{"compound": "MoSeTe", "space_group": "P-6m2", "system": "+1.5% biaxial strain in the (0001) plane", "method": "rev-vdW-DF2", "unit-cell parameter a [angstrom]": 3.475, "c lattice constant [angstrom]": 27.01, "volumetric mass density [g/cm³]": 7.114, "nearest-neighbor distance averaged over all atoms [angstrom]": 2.637, "shortest bond length from Te to its first coordination sphere [angstrom]": 2.726, "maximum distance from Te to its first-shell neighbors [angstrom]": 2.735}